- TiTaNi5Pt [Pmm2, No. 25]: r2SCAN Debye temperature ΘD from the average sound velocity 366.6 K
- SeOI2 [P21/m], on the lattice of SOI2: GW (G₀W₀@HSE06) computed smallest valence-to-conduction band gap at the same k-point 2.255 eV
- GaAl4As4Sb [Imm2], -1.5% biaxial strain in the (001) plane: PBEsol (remark: doubtful) directionally averaged hole effective mass (harmonic mean) 0.212 m0
- VTaSiC3 [P3m1, No. 156], uniaxial strain ε = -1% along [1-100]: CHGNet 0.3.0 (machine-learned potential) energy difference ΔE with respect to the unstrained lattice 0.413 meV atom⁻¹, longitudinal stress in uniaxial tension (+) or compression (−) -1.209 GPa
- Ca2AsN3 [Cmc2_1, No. 36]: vdW-DF-C09 computed energy gap 2.62 eV
- CoAu5 [P4/mmm, No. 123]: PBEsol volume 16.0 Å^3/atom
- Na4Ag2I5Cl [C2/m, No. 12]: r2SCAN heat of formation -1.25 eV/atom
- Mg2CdHgTe4 [I-4, No. 82]: PBEsol electron effective mass 0.11 m0
- Sn3TiTeSe7 [Cm, No. 8]: HSE06+D3(BJ) (remark: doubtful: it includes the strain energy of another functional's geometry) heat of formation -0.54 eV/atom
- ZrWN2 [P-6, No. 174], under biaxial strain of -3% in the (0001) plane, other dimensions fixed: PBEsol density of states within about 0.4 eV of the Fermi energy 0.158 states/eV per atom, energy difference ΔE with respect to the unstrained lattice 49.24 meV atom⁻¹, average in-plane stress (tensile positive) -23.87 GPa
- BAl3N3Sb [P3m1, No. 156]: HSE06 computed energy gap 0.00 eV
- Zr2TiS2Se4 [P3m1, No. 156], -1% (0001) biaxial strain: LDA density of states within about 0.2 eV of the Fermi energy 0.188 states/eV per atom
- AlAu3O6 [C2/m, No. 12], uniaxial strain ε = -0.5% along [010]: PBEsol+D3(BJ) computed energy gap 0.66 eV
- Nb2BiS6 [C2/m, No. 12], -0.5% (001) biaxial strain: r2SCAN lattice constant a 11.54 Å, b-axis length 4.802 Å, lattice parameter c 8.430 Å, theoretical density 4.620 g/cm³, nearest-neighbor distance averaged over all atoms 2.452 Å, smallest first-neighbour distance of niobium 2.394 Å
- Pb2Zn2SSe3 [P3m1, No. 156]: HSE12 computed smallest valence-to-conduction band gap at the same k-point 2.244 eV
- C5FeO5 [C2/c], at 4 GPa: mTASK electron effective mass 3.30 m0